Computed values

- Mn adatom on graphene, biaxial tensile strain ε = 3%, single-adatom limit: r2SCAN+rVV10 nearest C neighbor distance at the minimum-energy binding site 2.51 Å, vertical distance above the outermost atom of the clean surface, at the minimum-energy site 2.02 Å, net atomic charge from Bader analysis at the most stable site 0.67 e, abs(μ_spin) on the adatom (Hirshfeld, lowest site) 5.53 μB